Q: What does rev-vdW-DF2 give for CoNiGeSi (P21) (-2% biaxial strain in the (001) plane)?
A: The theoretical band gap is 0.00 eV.

Task: estimate the HSEsol result for hexagonal SrAgAs (No. 194).
Answer: theoretical band gap 0.28 eV

Task: estimate the PBEsol result for GaRu2Al (Fm-3m) (on the lattice of GaNi2Al).
Answer: theoretical band gap 0.00 eV

Task: estimate the PBEsol result for trigonal GaInAsBi (No. 156) ((11-20) biaxial strain, ε∥ = +2%, ε⊥ = 0).
Answer: theoretical band gap 0.00 eV

Task: estimate the B3LYP result for orthorhombic GeSiO4 (No. 18).
Answer: theoretical band gap 5.05 eV

Q: What does PBE0 give for tetragonal Sr2TiZrO6 (No. 87)?
A: The theoretical band gap is 4.81 eV.

Q: What does HSE06@PBE give for monoclinic Ge3SiO8 (No. 3)?
A: The theoretical band gap is 3.84 eV.

Q: What does HSE06@PBE give for monoclinic Ga2Al2SbAs3 (No. 8) (+0.75% biaxial strain parallel to (010))?
A: The theoretical band gap is 1.06 eV.